| Crystal | Symmetry | Theory | Theoretical E_gap [eV] |
|---|---|---|---|
| ZrCu2Na2S4 | C2/m | r2SCAN+rVV10 | 0.06 |